crystal, symmetry, system, method, remark, formation energy [eV]
AlCu, R-3m, "neutral Al-on-Cu antisite, 32-atom cell, Cu-rich", DFT-r2SCAN, doubtful: it includes the strain energy of another functional's geometry, 0.38